Computed values

Formula, System, Method, Remark, Result
bare amorphous InGaZnO4, "surface In atom (bonded to 3 O, and to O of the adsorbate; 1.5 Å below the adsorbate-free surface's top heavy atom) beside reacted H2O (split into OH (on Ga and In) and H (on O)), coverage 0.86 per nm²", HSE06 ΔSCF on r2SCAN+rVV10 geometries, "its lab check passed, but had no case like this; one small patch, and a learned potential made the glass; other products may be lower", XPS chemical shift of In 3d5/2 from the substrate component 0.83 eV
"Si(100)-(2×1), with one NH2 and one H on each dimer, and every NH2 on the same side of the row", "In atom (bonded to 3 C, and to N of the surface) of intact adsorbed InMe3, coverage 0.85 per nm²", HSE06 ΔSCF on r2SCAN+rVV10 geometries, not checked against measurements, In 3d5/2 binding energy shift relative to In bonded to 3 C in gas-phase trimethylindium -2.67 eV
β-Si3N4(0001) surface with 6.0 NH2 and 6.0 NH groups per nm², "In atom (bonded to 3 C, and to N of the surface) of intact adsorbed InMe3, coverage 0.67 per nm²", HSE06 ΔSCF on r2SCAN+rVV10 geometries, not checked against measurements, In 3d5/2 binding energy shift relative to In bonded to 3 C in gas-phase trimethylindium -2.85 eV
amorphous Al2O3 surface at a coverage of 7.2 OH per nm², "In atom (bonded to 3 C, and to O of the surface) of intact adsorbed InMe3, coverage 0.90 per nm²", r2SCAN ΔSCF on r2SCAN+rVV10 geometries, "not checked against measurements; one small patch, and a learned potential made the glass; the surface is metastable, as it has a lower form; at best metastable, as a reacted form is lower; a bond of the surface opens", In 3d5/2 binding energy shift relative to In bonded to 3 C in gas-phase trimethylindium -1.99 eV; initial-state part of the In 3d5/2 shift (relative to In bonded to 3 C in gaseous InMe3) -1.07 eV; final-state (screening) part of the In 3d5/2 shift (relative to In bonded to 3 C in gaseous InMe3) -0.92 eV
hydroxylated cubic bixbyite In2O3(111) (3.4 bridging OH/nm²), "surface In atom (bonded to 5 O, and to O of the adsorbate; 1.7 Å below the adsorbate-free surface's top heavy atom; one of 3 alike) beside the adsorbed product of the step OH* + MeSO3H → O3SMe* + H2O, coverage 0.56 per nm²", PBEsol ΔSCF on r2SCAN+rVV10 geometries, "its lab check passed, but had no case like this; the product may have lower forms", XPS chemical shift of In 3d5/2 from the substrate component 0.36 eV
"hydroxylated monoclinic HfO2(-111), with 2.3 terminal OH and 2.3 bridging OH per nm²", "In atom (bonded to 3 C, and to O of the surface) of intact adsorbed InMe3, coverage 0.76 per nm²", r2SCAN ΔSCF on r2SCAN+rVV10 geometries, not checked against measurements, In 3d5/2 binding energy shift relative to In bonded to 3 C in gas-phase trimethylindium -1.06 eV; initial-state part of the In 3d5/2 shift (relative to In bonded to 3 C in gaseous InMe3) 0.21 eV; final-state (screening) part of the In 3d5/2 shift (relative to In bonded to 3 C in gaseous InMe3) -1.27 eV
gaseous isopropoxodimethylindium (InMe2(OiPr)), "In atom (bonded to O and 2 C), isolated molecule", r2SCAN ΔSCF on r2SCAN+rVV10 geometries, "its lab check passed, but lacked some of these elements", In 3d5/2 binding energy shift relative to In bonded to 3 C in gas-phase trimethylindium 0.22 eV; initial-state part of the In 3d5/2 shift (relative to In bonded to 3 C in gaseous InMe3) 0.26 eV; final-state (screening) part of the In 3d5/2 shift (relative to In bonded to 3 C in gaseous InMe3) -0.04 eV
amorphous SiO2 surface with Si-CH3 species at an areal density of 4.1 nm⁻², "In atom (in C2H6In; bonded to 2 C, and to O of the surface) of reacted InMe3 (split into C2H6In (on O) and CH3 (on Si)), coverage 0.69 per nm²", r2SCAN ΔSCF on r2SCAN+rVV10 geometries, "not checked against measurements; one small patch, and a learned potential made the glass; other products may be lower", In 3d5/2 binding energy shift relative to In bonded to 3 C in gas-phase trimethylindium 0.06 eV; initial-state part of the In 3d5/2 shift (relative to In bonded to 3 C in gaseous InMe3) 0.80 eV; final-state (screening) part of the In 3d5/2 shift (relative to In bonded to 3 C in gaseous InMe3) -0.74 eV